crystal; case; functional; relative coherence contribution to the lattice thermal conductivity at 300 K (BTE, HSE06, mass of one element modified) [%]; 4ph share of the total scattering rate of heat-carrying phonons at 300 K (HSE06 phonon BTE, mass substitution on one element) [%]; κL-weighted median phonon MFP at 300 K (HSE06 BTE, one element's atomic mass modified) [nm]; a-axis lattice thermal conductivity at 300 K (BTE, HSE06, atomic mass of one element modified) [W/(m·K)]; lattice thermal conductivity along the b axis at 300 K from the Boltzmann transport equation in HSE06 with the atomic mass of one element changed [W/(m·K)]; HSE06 phonon thermal conductivity in the c direction at 300 K from the Boltzmann transport equation with the mass of one atomic species changed [W/(m·K)]
NaCl-type LuN; temperature: 300, mass of: N, mass: 6.0; Boltzmann equation in the hybrid HSE06, with N's mass set to 6; 0.44; 13.3; 54.3; 35.07; 35.07; 35.07